Computed values

transition-state theory on ωB97M-V//PBE0-D3(BJ) predicts that the gas-phase reaction In(OiPr)3 + H2O → In(OH)(OiPr)2 + iPrOH (remark: not checked against measurements; the saddle lies below the separated products; the reactants first form a complex; the barrier from the reactants' complex may be much higher; at the collision or kT/h limit) has a log10 of the pseudo-first-order rate constant in s⁻¹ at 100 Pa of co-reactant and 300 °C of 6.9.
transition-state theory on ωB97M(2)//PBE0-D3(BJ) gives the gas-phase reaction Mo(NEtMe)6 + NH3 → Mo(NH2)(NEtMe)5 + HNEtMe (remark: not checked against measurements; the barrier from the reactants' complex may be much higher) a log10 of the pseudo-first-order rate constant in s⁻¹ at 100 Pa of co-reactant and 200 °C of -28.8, a log10 of the pseudo-first-order rate constant in s⁻¹ at 100 Pa of co-reactant and 300 °C of -23.6 and a log10 of the pseudo-first-order rate constant in s⁻¹ at 100 Pa of co-reactant and 400 °C of -19.9.
transition-state theory on ωB97M-V//PBE0-D3(BJ) gives the gas-phase reaction In(NEtMe)3 + H2O → In(NEtMe)2(OH) + HNEtMe (remark: not checked against measurements; the saddle lies below the separated products; the reactants first form a complex; the barrier from the reactants' complex may be much higher) a log10 of the pseudo-first-order rate constant in s⁻¹ at 100 Pa of co-reactant and 300 °C of 6.1 and a log10 of the pseudo-first-order rate constant in s⁻¹ at 100 Pa of co-reactant and 400 °C of 5.5.
transition-state theory on ωB97M(2)//PBE0-D3(BJ) gives the gas-phase reaction Ti(C5Me5)(OMe)3 + H2 → Ti(C5Me5)H(OMe)2 + MeOH (remark: not checked against measurements) a log10 of the pseudo-first-order rate constant in s⁻¹ at 100 Pa of co-reactant and 200 °C of -11.0, a log10 of the pseudo-first-order rate constant in s⁻¹ at 100 Pa of co-reactant and 300 °C of -8.5 and a log10 of the pseudo-first-order rate constant in s⁻¹ at 100 Pa of co-reactant and 400 °C of -6.7.